PBEsol + Boltzmann transport with a constant mean free path gives Cu2 Si2 Sr1 (No. 139) (r²SCAN geometry) (remark: the same calculation in r2SCAN missed its lab check) a n_H(295 K) from the magnitude of the mean Hall coefficient of 17.6 ×10²² cm⁻³ and a μ_Hall/ℓ (T = 295 K, MFP ℓ in nm) of 0.285 cm2/V·s.
r2SCAN with HSE06 band edges gives Pd on Si's site in zinc-blende GeSi (F-43m) a zero-phonon line for hole capture in charge state -1 of 0.79 eV.
r2SCAN-D4//ωB97X-D3(BJ) gives electron-impact ion-pair formation from gas-phase NH2I giving NH2⁺ and I⁻ (remark: not checked against measurements) a thermodynamic threshold (T = 0 K) of 9.78 eV.
r2SCAN on r2SCAN+rVV10 geometries gives the reaction Si-H + HBr → Si-Br + H2 of one molecule with one Si-H bond in Si44N62H26 model of a-SiN:H with 20% hydrogen content (attack at Si bearing 2 H and 2 N, leaving H attached to 1 Si, one 1.48 Å bond chosen as representative) (remark: the same calculation in r2SCAN+rVV10 missed its lab check on reaction energies; the glass is a bond-switching model) an energy of reaction (referenced to the free gas and pristine glass, with the byproduct desorbed to the gas phase, negative when favorable) of 0.12 eV.